Hg(C₃H₃O₄)(H₂O)₄⁺ (aq), trigonal bipyramidal, singlet, ligand bound by 1 carboxyl O, protonated at carboxyl O; ligand, in any protonation state: malonate; B3LYP-D4/C-PCM with 12 explicit outer waters; mean bond length from Hg to the ligand's carboxyl O: 2.196 Å; mean bond length from Hg to water: 2.453 Å; number of hydrogen bonds donated to the outer waters: 8; number of hydrogen bonds accepted from the outer waters: 7